{"compound": "Na3Li2I3Br2", "space_group": "I4/mmm, no. 139", "method": "r2SCAN shifted to the HSE06 gap with spin–orbit coupling", "lowest photon energy with direct absorption coefficient α_dir ≥ 1 μm⁻¹ [eV]": 4.47, "computed excess of the optical onset over the energy gap [eV]": 0.06, "lowest photon energy with direct absorption coefficient α_dir ≥ 10 μm⁻¹ [eV]": 5.65, "α_dir(589 nm) [per μm]": 0.00, "ideal solar cell efficiency for a 0.5 μm thick absorber with direct absorption only [%]": 0.0}
{"compound": "Rb2LaCeO4", "space_group": "P2/m, no. 10", "method": "HSE", "largest sphere-integrated Ce moment magnitude [μ_B]": 0.94}
{"compound": "Pd2Ag3Au", "space_group": "P-3m1", "method": "r²SCAN", "computed Eg [eV]": 0.00}
{"compound": "La3Pd3Ge", "space_group": "Imm2, no. 44", "method": "r²SCAN", "ΔHf [eV atom⁻¹]": -0.88}
{"compound": "Zr4Ru3Rh", "space_group": "Pmmm, no. 47", "method": "r²SCAN", "volume-normalized absorption cross section of a small nanosphere in water (400–700 nm) [μm²/μm³]": 12, "volume-normalized absorption cross section of a small nanosphere in water (700–1350 nm) [μm²/μm³]": 5.4}
{"compound": "tau-boride Ta2Co21B6", "method": "r2SCAN with spin–orbit coupling", "Ta orbital moment for magnetization along the a axis [μ_B]": -0.009}
{"compound": "FeNiIrZn", "space_group": "I-4m2, no. 119", "method": "r²SCAN", "plasma frequency [eV]": 5.47, "rms Fermi velocity ⟨v_F²⟩^(1/2) [×10⁵ m/s]": 6.38, "ρ0λ product [×10⁻¹⁶ Ω m²]": 11.8, "ωp,min [eV]": 4.50, "ωp,max [eV]": 7.03, "product of resistivity and electron mean free path along the most favourable axis [×10⁻¹⁶ Ω m²]": 6.17}
{"compound": "KSrVO4", "space_group": "P212121, no. 19", "method": "r²SCAN", "E_hull [meV atom⁻¹]": 0.0, "cohesive energy per atom [eV atom⁻¹]": 5.55, "crystallographic density Dx [g/cc]": 3.72}
{"compound": "CsSr2AtO6", "space_group": "R3", "method": "HSE", "computed minimum direct energy gap [eV]": 2.90, "computed fundamental gap including spin–orbit effects [eV]": 2.89, "computed minimum vertical band gap in the presence of SOC [eV]": 2.95}
{"compound": "Sr4Mg3Al", "space_group": "P4/mmm, no. 123", "method": "r²SCAN", "volume-normalized absorption cross section of a small nanosphere in water (400–700 nm) [μm²/μm³]": 34, "volume-normalized absorption cross section of a small nanosphere in water (700–1350 nm) [μm²/μm³]": 8.8}
{"compound": "Ba5Au2Sb", "space_group": "I4/mcm, no. 140", "method": "r²SCAN", "volume [Å³/atom]": 38.8}
{"compound": "Ba2CaCu3O6", "space_group": "P4/mmm, no. 123", "method": "HSE", "largest sphere-integrated Cu moment magnitude [μ_B]": 0.57, "largest sphere-integrated O moment magnitude [μ_B]": 0.16}
{"compound": "K2MnV4O12", "space_group": "P21/c, no. 14", "method": "r2SCAN+U", "E_hull [meV atom⁻¹]": 0.0, "crystallographic density Dx [g/cc]": 2.87, "lab value": "density = 2.84 g/cm³ (ronneburgite, single crystal, directly measured)"}
{"compound": "BaAgPuTe3", "space_group": "Cmcm, no. 63", "method": "r2SCAN+rVV10", "dNN(Ag–Te) [angstrom]": 2.79, "dNN(Pu–Te) [angstrom]": 3.13, "dNN(Ba–Te) [angstrom]": 3.46}
{"compound": "BaCa2Y6O12", "space_group": "P-6, no. 174", "method": "r²SCAN", "volume [Å³/atom]": 14.5}
{"compound": "La6Ru3Bi", "space_group": "P21/m", "method": "r²SCAN", "density of states at the Fermi level [per eV per atom]": 0.54}
{"compound": "Cs2LiCeI6", "space_group": "Fm-3m, no. 225", "method": "r2SCAN+U", "occupied I 5p band centre relative to the VBM [eV]": -1.59}
{"compound": "RhIn5", "space_group": "Pmma", "method": "r²SCAN", "average atomic basin volume of rhodium from Bader analysis [Å^3]": 20.6, "average atomic basin volume of indium from Bader analysis [Å^3]": 23.1}
{"compound": "TlFe3(CO3)4", "space_group": "C2, no. 5", "method": "r2SCAN+U", "b-axis electron effective mass [m₀]": 3.6, "electron effective mass along [100] [m₀]": 8.6}
{"compound": "NbW2Mo3", "space_group": "Imma, no. 74", "method": "r²SCAN", "average atomic basin volume of niobium from Bader analysis [Å^3]": 14.3, "average atomic basin volume of tungsten from Bader analysis [Å^3]": 17.1, "average atomic basin volume of molybdenum from Bader analysis [Å^3]": 15.9}
{"compound": "Sc3SiN", "space_group": "P4/mbm, no. 127", "method": "r²SCAN", "zz component of the Si electric-field-gradient tensor in its principal axis system [×10²¹ V/m²]": 2.87, "η of the EFG at Si": 0.21, "zz component of the N electric-field-gradient tensor in its principal axis system [×10²¹ V/m²]": 0.63, "η of the EFG at N": 0.00, "N quadrupolar coupling constant CQ (absolute value) [MHz]": 0.310, "N NQR frequency ν_NQR (highest line) [MHz]": 0.233}
{"compound": "NbAuZn", "space_group": "P4/nmm, no. 129", "method": "r²SCAN", "density of states at the Fermi energy including spin-orbit interaction [per eV per atom]": 0.36}
{"compound": "C32H26Mn2N4O10", "space_group": "P-1, no. 2", "method": "r2SCAN+rVV10", "effective mass of electrons in the [1−10] direction [m₀]": 2.0, "effective mass mn* for electrons 17° away from [110] [m₀]": 7.8}
{"compound": "RhPdPtCu", "space_group": "P4mm, no. 99", "method": "r²SCAN", "lightness (L*)": 87, "colour parameter a*": 0.00, "color parameter b*": 4, "CIELAB chroma C*": 4}